Simulation summary

Crystal  Space group  Method  Modulus of rigidity (G) [GPa]  Modulus of elasticity in tension [GPa]  measured
LiSr2TeF3  P4/nmm  r2SCAN  31.3  78.3  -
CaBe8N6  R-3  r2SCAN  73  188  -
CsLuTe2  P63/mmc  r2SCAN+rVV10  19  48  -
calcium fluoride (CaF2)  P-62m  r2SCAN+rVV10  51  130  CaF2 (Fm-3m): shear modulus = 40.9 GPa (polycrystal), Young's modulus = 96 GPa
cubic cadmium fluoride  -  r2SCAN  35  94  shear modulus = 33.01 GPa (fluorite, 295 K, Hill average of single-crystal constants, ultrasonic pulse)
BaFeNiCuGe2  P-6m2  r2SCAN  37  96  -
Sr2Ca3V3O13  P1  r2SCAN+U  38  99  -
Ca8PbCu7F32  Cmmm  r2SCAN+U  35  90  -
Ba4ZrO6  R-3c  r2SCAN  39  101  -
Co12Ni17  I-43m  r2SCAN  64  174  -
Ca12Cr11TaO48  C222  r2SCAN+U  29  79  -
Ca5Au2Tl4  Pbam  r2SCAN  20  53  -
calcium peroxide (CaO2)  Pa-3  r2SCAN+rVV10  14  40  -
BaThZr5Pb  Cmcm  PBEsol  20  53  -
SnSe5  C2/m  r2SCAN+rVV10  18  46  -
Cd2Be5Te7  I-4m2  r2SCAN+rVV10  28  71  -
Hf3C2Te2  R-3m  r2SCAN+D4  35  89  -
Ta3S  P4/nmm  r2SCAN+D4  63  155  -
Ba7Cd2Te8  R-3m  r2SCAN+rVV10  16  41  -
Co3Rh  C2/m  r2SCAN  72  195  -
SrBe4SnO7  P63mc  r2SCAN+rVV10  126  313  -
PbHf(BO3)2  R-3  r2SCAN  50  130  -
Ba2Co7As24  R-3  LDA  78  191  -
Ni7Ga2O10  Cm  r2SCAN+U  98  253  -
NbSn3  P42/mnm  PBEsol  40  103  -
ordered Zr2Se0.5S0.5  P4mm  r2SCAN  49  126  -
Pb2MgSe3  P21/m  r2SCAN+rVV10  30  76  -
BeSi2C3  P63/mmc  r2SCAN  200  465  -
Sc6Mg2B8F  P3m1  r2SCAN  76  186  -
K2CuVSe4  Fddd  r2SCAN+rVV10  11  30  -
CsZnAmS3  Cmcm  r2SCAN  15  39  -
Cr5B4  P42/mmc  r2SCAN  216  495  -